We ran r²SCAN on CuNi2W (P4/mmm) and found that its E_form is 0.0 eV/atom.